Computed values

According to r2SCAN molecular dynamics, the recoil ejection of TiCl2 from the surface of initially bare TiN(100), then modified (N replaced by 3 Cl: 2.8 per nm²) (kick along the outward normal to the group TiCl2 as a whole with ligands that it shared with its neighbours, which has 3 Ti-N and 5 Cl-Ti bonds to the surface and whose Ti lies 2.69 Å below the highest atom, 0.71 nm² cell at 0 K, one trajectory after a recoil of 11.29 eV) has a change in TiCl2 height from 0 to 13.69 fs of 0.570 Å, a change in TiCl2 height from 0 to 27.9 fs of 1.08 Å, a change in TiCl2 height from 0 to 43.75 fs of 1.57 Å, a change in TiCl2 height from 0 to 60.03 fs of 2.00 Å, a change in TiCl2 height from 0 to 84.21 fs of 2.55 Å and a change in TiCl2 height from 0 to 108.21 fs of 3.05 Å.